Computed values

We ran r2SCAN ΔSCF on r2SCAN+rVV10 geometries on an O atom (in COS; bonded to C, and to Si of the surface; accepting an H bond from O) of reacted COS (turned into C2H3OS (with CH3 from the slab, on Si)) on silylated SiO2 (α-cristobalite, (101) face) with 2.4 –OSi(CH₃)₃ and 2.4 residual OH per nm² (coverage 0.61 × 10¹⁴ cm⁻²) (remark: its lab check passed, but had no case like this; one of several forms of this termination; other products may be lower) and found that its O 1s BE (vs. E_vac of the adsorbate-free surface, one-point calibration to experiment) is 537.85 eV, its O 1s core-level shift with respect to the substrate line is 0.59 eV, its initial-state contribution to the O 1s core-level shift relative to the substrate peak is 1.00 eV and its ΔBE_final(O 1s) vs. substrate peak is -0.41 eV.
We ran binary-encounter-Bethe (BEB) theory on G0W0 levels//ωB97X-D3(BJ) on gaseous BrF2 (name: bromine difluoride) (remark: not checked against measurements) and found that its electron-impact TICS at 200 eV is 5.33 Å², its electron-impact TICS at 500 eV is 3.38 Å² and its electron-impact TICS at 1000 eV is 2.11 Å².